Calculated properties

Ti(CH2)Cl3 adsorbed on Si/Ti-terminated Ti5Si3(0001) by rev-vdW-DF2 (remark: the program warned about an electronic state) -> max. C-H bond length (adsorbate) 1.17 Å, max. Ti-Cl bond length (adsorbate) 2.50 Å